Simulation summary

- wolframite-type scandium orthotantalate [P2/c, No. 13], vanadium on the Sc site, 1 in 4: HSE calculated widest gap near the Fermi level 3.241 eV, calculated gap between filled and empty levels 3.241 eV, net spin moment of the cell 2 μB, largest spin moment on one atom 1.679 μB
- B3 Nb1 Sc1 [Cmcm, No. 63], (001) face, 7.8 Å film: GGA-PBEsol density of states within about 0.2 eV of the Fermi level 0.477 states/eV per atom
- K2 Se4 Tl1 V1 [I-42m, No. 121], (001) face, 7.6 Å film: HSE electron affinity 3.7 eV
- Ga1 Zr2 [P63/mmc, No. 194], (10-10) face, 16.7 Å film: r2SCAN-L density of states within about 0.2 eV of the Fermi level 1.203 states/eV per atom
- θ-tantalum(III) nitride: optB88-vdW density of states within about 0.4 eV of the Fermi level 0.052 states/eV per atom
- BaIrAl2In2 [Pmc21]: HISS calculated band gap 0.0 eV
- Bi4Ta2O11 [P-1], Ru substituting for Ta (site 2 of 2), 1 in 4: HISS calculated widest gap near the Fermi level 2.780 eV, calculated gap between filled and empty levels 2.780 eV, net spin moment of the cell 3 μB, largest spin moment on one atom 1.850 μB
- Sb1 V1 Zr1 [I4/mmm, No. 139]: r²SCAN calculated band gap 0.0 eV
- Bi1 In2 Ni8 [P4/mmm, No. 123], Pt on the Ni site (site 2 of 3), 1 in 32: GGA-PBEsol density of states within about 0.4 eV of the Fermi level 1.026 states/eV per atom
- Hf3 N4 Sc1 [Pm-3m, No. 221]: HSE calculated band gap 0.0 eV
- Cu1 Sc1 Zr4 [P4/mmm, No. 123]: vdW-DF3-opt1 (remark: doubtful: it includes the strain energy of another functional's geometry) formation energy -0.1 eV/atom
- Be1 Br4 Cu2 [I-42m, No. 121], (100) face, 11.2 Å film: GGA-PBEsol electron affinity 3.4 eV
- Au18 Hf3 Mn2 Ta1 [I4mm, No. 107]: PET-OMat-S (machine-learned potential) highest zone-centre vibration of the computed cell 138.4 cm⁻¹, energy of mixing from Hf2MnAu9 and Ta2MnAu9 in the P4/mmm structure -1.225 meV/atom
- ScV2B6 [P6/mmm]: r2SCAN+D3(BJ)-ATM formation energy -0.8 eV/atom
- Cu4 Mn1 Pd4, (110) thin film, about 11 Å thick (on the ordered crystal's own axes), with Zn for the outermost Cu: HSE density of states within about 0.2 eV of the Fermi level 0.216 states/eV per atom, spin polarisation near the Fermi level -4.40 %, largest spin moment on one atom 4.274 μB
- Mo2PtAl9 [R3], neutral Mo vacancy (next to 12 Al), 48-atom cell: r²SCAN density of states within about 0.4 eV of the Fermi level 0.421 states/eV per atom